one-shot HSE06 on r²SCAN+rVV10 orbitals and geometries gives a substrate-free ZrO2 film with a thickness of 8 cation layers, cut parallel to the (011) plane of the polar Pca21 crystal (polar axis: c, surface substitution: O by NH, 3 per face, cell area: 38 Å²) (remark: not checked against measurements; includes the effect of the field from its faces' net charge; it may have no barrier to the lower form; only metastable) an area-normalized excess energy ΔE/2A (average of both faces, relative to the crystal and free NH3 and H2O at 0 K) of 2.773 J m-2 and a total energy referenced to the monoclinic (P21/c) bulk crystal and isolated NH3 and H2O at T = 0 K of 880.9 meV per cation.
r²SCAN on r²SCAN+rVV10 geometries predicts that a free-standing (111) film of 5 cation layers cut from polar orthorhombic (Pca21) Hf0.5Zr0.5O2 (polar axis c, Hf and Zr in alternate planes, with 2 H2O taken up on each face per 45 Å² cell) (remark: not checked against measurements; includes the effect of the field from its faces' net charge) has a slab energy in excess of the bulk crystal and free H2O at 0 K, divided by the total area of both surfaces of 0.443 J m-2 and an energy measured from the monoclinic (P21/c) bulk and a reservoir of free H2O at 0 K of 180.1 meV per cation.
r²SCAN+rVV10 gives a free-standing HfO2 slab (parent phase: tetragonal P42/nmc, orientation: (001), cation layers: 6) (top and bottom surfaces each with 1 × (3 O removed, 2 N put in their place) per 25 Å² in-plane cell, indices in the 3.6 × 3.6 × 5.2 Å basis) (remark: not checked against measurements; the film left that phase as it relaxed, and what it became depends on the search) an area-normalized excess energy ΔE/2A (average of both faces, relative to the crystal and free NH3 and H2O at 0 K) of 5.104 J m-2, a total energy referenced to the monoclinic (P21/c) bulk crystal and isolated NH3 and H2O at T = 0 K of 1477.5 meV per cation, a net energy cost per swap of 3 O in the bare film for 2 N, supplied by NH3 with loss of H2O (negative if downhill) of 5.283 eV and an abs(E_vac(top face) − E_vac(bottom face)) of 0.00 eV.